DFT (r2SCAN) gives hexagonal LaIrIn (P-62m, no. 189) a bulk modulus of 102 GPa.